Computed values

ordered Hf0.5Zr0.5O2 (P-1), substitutional arsenic impurity at the hafnium site by the study of a defect in HSE06 (with r2SCAN's lattice and size correction) → EC − ED (HSE06) 3.13 eV, HSE06 defect acceptor level above the VBM 2.30 eV, deepest defect energy level above the VBM or below the CBM, whichever is closer (DFT-HSE06) 2.30 eV
Zr2TiC3 (P-3m1) by DFT-PBEsol → K0 243 GPa
RhZr7O16 (P1) by DFT-r2SCAN → mass density 6.05 g/cm^3, energy above the convex hull of competing phases 78 meV per atom, atomization energy per atom 7.10 eV per atom
CsHf2(AsO4)3 (R-3c) by DFT-r2SCAN → net magnetization 0.00 μB per atom
Bi2InS4I (C2/m) by r2SCAN+rVV10 → elastic shear modulus 21 GPa, elastic modulus 51 GPa
Cu2SBr (I-42d) by HSE06+D3 → mass density 5.06 g/cm^3, energy above the convex hull of competing phases 91 meV per atom
SrLa2Sc2O7 (I4/mmm) by DFT-r2SCAN → K0 148 GPa
ZrMnGe (Pnma), (210) surface by DFT-r2SCAN (remark: on (210), with the saddle 0.23 eV below the gas) → DFT-r2SCAN reaction barrier for H2O dissociation starting from the free molecule and clean surface 0.00 eV
NaAg8Al4 (I4/mmm) by DFT-r2SCAN → elastic shear modulus 34 GPa, elastic modulus 91 GPa
Ca5Rh2 (C2/c) by DFT-r2SCAN → ΔHf -0.33 eV per atom
UPd2Si2 (I4/mmm) by DFT-r2SCAN → site magnetic moment (max.) 2.38 μB, saturation magnetisation μ_0M_s 0.00 T, absolute DOS spin polarization at EF 0.00 %, energy gain of the FM state over the most stable alternative spin configuration -69 meV per magnetic atom; vs experiment: ordered moment 2 μB (ThCr2Si2 type, for U)
BaPt2Al (P63/mmc) by DFT-r2SCAN → K0 70 GPa
AgNpO4 (P21/c) by DFT-r2SCAN → elastic shear modulus 20 GPa, elastic modulus 54 GPa
Bi16O25 (I-42m) by DFT-HSE06 → average volume per atom 16.9 Å³/atom
(10-13)-oriented NaCuTe surface (P63/mmc) by DFT-r2SCAN → E_surf 0.41 J m⁻²
Sc5HfN6 (C2/m) by DFT-r2SCAN → average volume per atom 11.4 Å³/atom
Rb4ThO4 (C2/m) by DFT-r2SCAN → mass density 5.11 g/cm^3, energy above the convex hull of competing phases 15 meV per atom, atomization energy per atom 4.41 eV per atom
CuPN2 (I-42d) by DFT-r2SCAN → ΔHf -0.27 eV per atom
Cd24Be7PdSe32 (P-43m) by r2SCAN+rVV10 (remark: the magnetic order is undecided) → site magnetic moment (max.) 0.82 μB, saturation magnetisation μ_0M_s 0.01 T, absolute DOS spin polarization at EF 100 %
CuZnAuSiTeSe2S (P21) by DFT-HSE06 → calculated smallest valence-to-conduction band separation at the same k-point 1.98 eV
(10-1)-oriented As4S4 surface (C2/c) by r2SCAN+rVV10 → E_surf 0.18 J m⁻²
Ag8Cd3ZnSi4Te8Se8 (C2) by r2SCAN+rVV10 → net magnetization 0.00 μB per atom
AcAl3 (P63/mmc) by DFT-r2SCAN → mean energy for a set of vacant lattice sites 1.98 eV
Hf2InC MAX phase, nonmagnetic calculation by DFT-r2SCAN → ΔHf -0.83 eV per atom